Calculations on ZrAl (P4/mmm) with PBEsol yield a N(E) within ~0.4 eV of EF of 0.728 states/eV per atom, a GH of 58.77 GPa, a polycrystalline Young's modulus (Hill) of 149.8 GPa, a maximum zone-centre phonon frequency ω_max of the modelled cell of 312.6 cm⁻¹, a Poisson's ratio (Hill) of 0.275 and a longitudinal acoustic velocity (polycrystalline average) of 6.017 km/s.
Calculations on rock-salt yttrium monosulphide (Fm-3m) with SCAN yield a N(E) within ~0.4 eV of EF of 0.419 states/eV per atom.